With r2SCAN meta-GGA, we obtain for orthorhombic lutetium oxide chloride (LuOCl) (space group Amm2, #38) a magnetic moment per atom of 0.00 Bohr magnetons per atom.

With DFT (PBE), we obtain for cubic Cs4NaI3 (space group Pm-3m, #221) an E_f of -1.11 eV per atom.

With r²SCAN+rVV10, we obtain for orthorhombic Na2FeBr4 (space group Cmmm, #65) an atomic volume of 27.1 Å³ per atom.

Calculations on orthorhombic U2Os2Ir (space group Cmcm, #63) with r2SCAN meta-GGA yield an atomic volume of 17.3 Å³ per atom.